Computed values

HSEsol predicts that CdHg4Se3STe (space group C2221) (+1% biaxial strain in the (010) plane) has a total energy per atom referenced to zero strain of 0.818 meV/atom and an average in-plane stress (tensile positive) of 0.457 GPa.
PET-OMAD-S (machine-learned potential) gives strontium zirconium oxide (SrZrO3) (space group Cmcm) ([100]–[001] shear strain: +5.4%) a total energy per atom referenced to zero strain of 9.971 meV/atom and a shear stress σ_s of 4.322 GPa.
PET-OMAD-S (machine-learned potential) gives hafnium zirconium molybdenum oxide (HfZrMo4O16) (space group Pm) (-0.8% equibiaxial strain in (001)) a total energy per atom referenced to zero strain of 0.821 meV/atom and an average in-plane stress (tensile positive) of -0.927 GPa.
PET-OMat-S (machine-learned potential) predicts that LuVNO (space group P4/mmm) (+4.5% equibiaxial strain in (001)) has a total energy per atom referenced to zero strain of 53.42 meV/atom and an average in-plane stress (tensile positive) of 13.95 GPa.
PBEsol gives B5PAs3Sb (space group R3m) (+1% equibiaxial strain in (10-10)) a total energy per atom referenced to zero strain of 2.873 meV/atom and an average in-plane stress (tensile positive) of 3.283 GPa.
PBEsol gives Cu6BiSbSe8 (space group Amm2) (+2.4% equibiaxial strain in (001)) a total energy per atom referenced to zero strain of 3.977 meV/atom and an average in-plane stress (tensile positive) of 1.161 GPa.
GFN1-xTB (tight binding) gives palladium nickel silicide (PdNi7Si8) (space group Cm) (+1% equibiaxial strain in (010)) (remark: doubtful: it relaxed to a cell whose proportions differ from the given one's by over 8%) a total energy per atom referenced to zero strain of 0.902 meV/atom and an average in-plane stress (tensile positive) of 1.094 GPa.
PET-MAD-S 1.6 (machine-learned potential) gives tungsten germanide (WGe2) (space group I4/mmm) (+3.6% equibiaxial strain in (001)) a total energy per atom referenced to zero strain of 43.44 meV/atom and an average in-plane stress (tensile positive) of 11.94 GPa.
PBEsol gives ZrTi5S8 (space group Cmmm) (-3% uniaxial strain along [001]) (remark: doubtful) a total energy per atom referenced to zero strain of 6.997 meV/atom.
PET-MAD-S 1.6 (machine-learned potential) gives Ti2Pt3 (space group Cmcm) (+0.8% uniaxial strain along [001]) a total energy per atom referenced to zero strain of 0.692 meV/atom and an axial stress under uniaxial loading (tensile positive) of 1.808 GPa.
PET-MAD-S 1.6 (machine-learned potential) predicts that indium gallium aluminum antimonide (InGa3AlSb5) (space group Cm) (uniaxially strained by +3% along [1-100], zero transverse strain) has a total energy per atom referenced to zero strain of 6.845 meV/atom and an axial stress under uniaxial loading (tensile positive) of 2.436 GPa.
PET-OMat-S (machine-learned potential) predicts that niobium arsenide (NbAs) (space group I41md) (uniaxial strain ε = -2.25% along [110]) has a total energy per atom referenced to zero strain of 9.035 meV/atom and an axial stress under uniaxial loading (tensile positive) of -7.162 GPa.
HSE06+D3 predicts that POI3 (space group Pmn21) (uniaxially strained by +1.5% along [001], zero transverse strain) has a total energy per atom referenced to zero strain of 0.305 meV/atom and an axial stress under uniaxial loading (tensile positive) of 0.099 GPa.
r²SCAN+D3(BJ) predicts that AlGa3Te3Se (space group Cm) (+1% biaxial strain in (001), no Poisson relaxation) has a total energy per atom referenced to zero strain of 1.777 meV/atom and an average in-plane stress (tensile positive) of 1.046 GPa.
r2SCAN predicts that rubidium niobium oxide (Rb3NbO4) (space group I-42m) (+3% equibiaxial strain in (100)) has a total energy per atom referenced to zero strain of 4.256 meV/atom and an average in-plane stress (tensile positive) of 0.977 GPa.
PET-OMat-S (machine-learned potential) predicts that hcp Ti (+1% biaxial strain in (11-20), no Poisson relaxation) has a total energy per atom referenced to zero strain of 3.298 meV/atom and an average in-plane stress (tensile positive) of 2.601 GPa.
MACE-MPA-0 (machine-learned potential) predicts that intermetallic Cr2Rh3 (space group I4/mmm) ([110]–[001] shear strain: +2.25%) has a total energy per atom referenced to zero strain of 2.852 meV/atom and a shear stress σ_s of 3.019 GPa.
HSE06 predicts that Ba2Pd6GaAs (space group R-3m) (-0.5% uniaxial strain along [0001]) has a total energy per atom referenced to zero strain of 0.111 meV/atom and an axial stress under uniaxial loading (tensile positive) of -0.292 GPa.
HSE06 predicts that intermetallic ScAuAl (space group P-62c) (-1.6% equibiaxial strain in (10-10)) (remark: doubtful: the k-mesh, or the interpolation on it, may be too coarse) has a total energy per atom referenced to zero strain of 5.479 meV/atom.
r2SCAN gives Li2HgGeS2Se2 (space group Fmm2) (-2% biaxial strain in the (001) plane) a total energy per atom referenced to zero strain of 3.612 meV/atom and an average in-plane stress (tensile positive) of -1.295 GPa.
r2SCAN predicts that ZrNbSi2Bi2 (space group P4mm) (uniaxial strain ε = -2.4% along [001]) has a total energy per atom referenced to zero strain of 5.041 meV/atom and an axial stress under uniaxial loading (tensile positive) of -3.351 GPa.
PET-OMAD-S (machine-learned potential) gives lanthanum tin bismuth oxide (LaSn2BiO6) (space group R-3) (uniaxial strain ε = +0.5% along [11-20]) a total energy per atom referenced to zero strain of -0.029 meV/atom and an axial stress under uniaxial loading (tensile positive) of 0.116 GPa.
MACE-MPA-0+D3(BJ) (machine-learned potential) gives mercury zinc sulfide (Hg3Zn2S5) (space group R3m) (+2% biaxial strain in (11-20), no Poisson relaxation) a total energy per atom referenced to zero strain of 8.002 meV/atom and an average in-plane stress (tensile positive) of 2.630 GPa.
MACE-MPA-0 (machine-learned potential) gives Ga2S3 (space group Cm) (+0.8% uniaxial strain along [001]) a total energy per atom referenced to zero strain of 0.169 meV/atom and an axial stress under uniaxial loading (tensile positive) of 0.266 GPa.
SevenNet-l3i5 (machine-learned potential) predicts that copper cadmium indium selenide (Cu2CdIn2Se5) (space group Cm) (+1.6% equibiaxial strain in (001)) has a total energy per atom referenced to zero strain of 2.360 meV/atom and an average in-plane stress (tensile positive) of 0.893 GPa.
PET-OMAD-S (machine-learned potential) gives intermetallic YPt2Sn (space group P63/mmc) (uniaxial strain ε = -1.5% along [1-100]) a total energy per atom referenced to zero strain of 1.922 meV/atom and an axial stress under uniaxial loading (tensile positive) of -2.111 GPa.
MACE-MPA-0 (machine-learned potential) predicts that intermetallic FePt2Zn (space group P4/mmm) (-1.2% equibiaxial strain in (001)) has a total energy per atom referenced to zero strain of 3.195 meV/atom and an average in-plane stress (tensile positive) of -3.004 GPa.
PBEsol predicts that zinc-blende SiGe (space group F-43m) (uniaxial strain ε = -1.2% along [001]) has a total energy per atom referenced to zero strain of 1.038 meV/atom and an axial stress under uniaxial loading (tensile positive) of -1.290 GPa.
r2SCAN predicts that bismuth oxide (Bi2O3) (space group P-421c) (uniaxial strain ε = +0.5% along [110]) has a total energy per atom referenced to zero strain of 0.016 meV/atom and an axial stress under uniaxial loading (tensile positive) of 0.376 GPa.
rVV10 gives C6H4ClNO (space group P21) (+2% biaxial strain in the (100) plane) a total energy per atom referenced to zero strain of 0.577 meV/atom and an average in-plane stress (tensile positive) of 0.376 GPa.
r2SCAN gives anatase (TiO2) (-1% equibiaxial strain in (001)) a total energy per atom referenced to zero strain of 2.312 meV/atom and an average in-plane stress (tensile positive) of -3.058 GPa.
MACE-MPA-0 (machine-learned potential) predicts that Sc2BC2 (space group I4/mmm) (+0.75% biaxial strain in the (001) plane) has a total energy per atom referenced to zero strain of 1.573 meV/atom and an average in-plane stress (tensile positive) of 2.824 GPa.